DFT results

Formula  Symmetry  Functional  Remark  Formation energy from the elements [eV per atom]  lab value
Zr2WSi2  P4/mbm  PET-MAD-S 1.6 (machine-learned potential)  -  -0.78  -
HfNb3C2P2  P3m1  AM05  -  -0.94  -
MoCo2Pt  P4/mmm  r2SCAN-L  doubtful  0.00  -
Co2BiAsS2  P21  HSE06  -  -0.28  -
Pt2NiAl3  P-4m2  PBEsol  -  -0.63  -
cubic perovskite BaPbO3  -  HSE06  doubtful: it includes the strain energy of another functional's geometry  -1.72  -
Sc6Ru3Zn3BC2  C2/m  N12  doubtful: it includes the strain energy of another functional's geometry  -0.38  -
LaCu5  F-43m  r2SCAN+SOC  -  -0.09  LaCu5 (P6/mmm): formation enthalpy = -75.7 kJ/mol (298 K)
Cs2FeSe2O6  R-3m  OFR2  doubtful: it includes the strain energy of another functional's geometry  -1.25  -
LiCuBi2O2S2  P-4m2  rev-vdW-DF2  -  -1.06  -
C10H8Br2Cl2N2Pt  P-1  rVV10  -  -0.18  -
LiAlSiS4  I-4  MS0  -  -1.15  -